DFT results

LaRhTe (F-43m, cubic) | r²SCAN (remark: the crystal is unstable) | energy required to release solid Te 1.42 eV atom⁻¹